{"compound": "Pt", "space_group": "Fm-3m, #225", "system": "one sulfur atom captured by a single vacancy, S next to 8 Pt", "method": "r²SCAN", "remark": "run without spin, though r2SCAN would give the crystal moments", "minimum S-Pt distance [angstrom]": 2.34, "S offset from the closest perfect-lattice Pt position (a vacancy) [angstrom]": 0.77}